| crystal | case | functional | Cu 4s share of the extra electron's orbital in the rearranged anion [%] | I 5p share of the extra electron's orbital in the rearranged anion [%] | share of the extra electron's orbital in the rearranged anion that lies outside the free atoms' occupied shells [%] | root-mean-square radius of the extra electron's orbital in the rearranged anion [Å] |
|---|---|---|---|---|---|---|
| gaseous [CuI]2 | name: copper monoiodide dimer | ωB97M-V//ωB97X-D3(BJ) | 73 | 15 | 6 | 2.3 |